[rev-vdW-DF2] α-cristobalite SiO₂(101) surface with 4.9 single silanol groups per nm², band of the O-H stretch of hydrogen-bonded OH bonded to Si (one mode per cell) at the reacting site before the step Zn-O-H* + Hf(NMe2)4 → Zn-O-Hf(NMe2)3* + HNMe2 (earlier: ZnMe2 binds at O-H and loses Me as CH4, then H2O replaces the grafted group's Me with OH, releasing CH4), 1.6 nm² surface cell (remark: such values missed their lab check in r2SCAN+rVV10): harmonic wavenumber = 2907 1/cm